Calculated properties

Si(100)-2×1:H, with a single H on every dimer atom, reaction Si-H* + RuCpEt(CO)2 → Si-Ru(C5H5)(CO)2* + C2H6 (RuCpEt(CO)2 = dicarbonyl(cyclopentadienyl)(ethyl)ruthenium), surface cell area 1.18 nm² | r2SCAN+rVV10 (remark: this method missed its lab check on barriers; a lower path may exist) | ΔE‡ (from the adsorbed state): 2.04 eV | apparent barrier (transition state vs. separated reactants): 1.53 eV
clean Si(001)-2×1, with its top two layers of Ge, reaction GeH4(g) → GeH3* + H* (dissociative adsorption) at the two atoms of one dimer (bare Ge and bare Ge), 2.36 nm² cell | r2SCAN+rVV10 (remark: this method missed its lab check on barriers) | transition-state energy relative to the adsorbed state: 0.68 eV | apparent activation energy (TS relative to the separated reactants): 0.30 eV | reverse reaction barrier: 1.97 eV | maximum uphill energy along the reaction pathway, from any state to any later one: 0.68 eV
α-cristobalite SiO<sub>2</sub>(101) with single silanols (one OH per surface Si) at 4.9 per nm², reaction O-HfBr3* + H → O-HfBr2* + HBr (ligand's removal by a hydrogen atom; following O-H* + HfBr4 → O-HfBr3* + HBr; the grafted Hf is bonded to one O and one OH of the surface), 1.63 nm² supercell | HSE06-D3(BJ)//r2SCAN+rVV10 (remark: not checked against measurements; a lower path may exist) | transition-state energy relative to the adsorbed state: 0.62 eV | apparent activation energy (TS relative to the separated reactants): 0.57 eV | E<sub>a</sub>,rev (from adsorbed products): 0.23 eV | overall energy barrier including desorption (largest rise from any state to a later one): 0.81 eV
amorphous Si<sub>3</sub>N<sub>4</sub> with F and NH surface densities of 4.3 and 4.3 nm⁻², respectively, reaction N-H* + RuO4 → N-RuO3(OH)*, surface cell area 1.16 nm² | r2SCAN+rVV10 (remark: this method missed its lab check on barriers; a lower path may exist; its edge-sharing tetrahedra may be unusually reactive; one patch of a glass that a learned potential made; the slab has a lower form) | ΔE‡ (from the adsorbed state): 1.83 eV | apparent barrier (transition state vs. separated reactants): 1.25 eV